Computed values

According to r2SCAN+U, FeLaMgO6Sn (Pc, monoclinic) has a net magnetization of 0.00 Bohr magnetons per atom. At the r2SCAN level, B4Fe2Nb (Immm, orthorhombic) shows a net magnetization of 0.00 Bohr magnetons per atom. According to r2SCAN+rVV10, Rb2Li2PuTe4 (C2/m) has a net magnetization of 0.00 Bohr magnetons per atom. At the r2SCAN+U+rVV10 level, AgBr6FeRb2 (Fm-3m, cubic) shows a net magnetization of 0.00 Bohr magnetons per atom. At the r2SCAN+rVV10 level, KPtH2Cl8 (P-1) shows a net magnetization of 0.00 Bohr magnetons per atom. According to r2SCAN+U, F5MoSr (C2/c, monoclinic) has a net magnetization of 0.00 Bohr magnetons per atom. At the r2SCAN level, Al2IrO6 (P42/mnm) shows a net magnetization of 0.00 Bohr magnetons per atom. At the r2SCAN level, In3MnNi12 (P4/mmm, tetragonal) shows a net magnetization of 0.53 Bohr magnetons per atom. According to r2SCAN, Al5CuMn4 (P4/mmm, tetragonal) has a net magnetization of 0.00 Bohr magnetons per atom. At the r2SCAN level, Cu3MnS4 (P-43m, cubic) shows a net magnetization of 0.00 Bohr magnetons per atom. At the r2SCAN level, CoNiPd14 (Amm2, orthorhombic) shows a net magnetization of 0.52 Bohr magnetons per atom. At the r2SCAN level, AsSc5Si2 (I4/mcm, tetragonal) shows a net magnetization of 0.29 Bohr magnetons per atom. According to r2SCAN, B2Mn5Ti2V (P4/mbm, tetragonal) has a net magnetization of 0.67 Bohr magnetons per atom. At the r2SCAN+rVV10 level, NiSe5V2 (Cmcm, orthorhombic) shows a net magnetization of 0.00 Bohr magnetons per atom. At the r2SCAN+rVV10 level, Cl8H2NaRu (C2/m, monoclinic) shows a net magnetization of 0.00 Bohr magnetons per atom. According to r2SCAN+U, F8MoRa2 (C2/m, monoclinic) has a net magnetization of 0.18 Bohr magnetons per atom.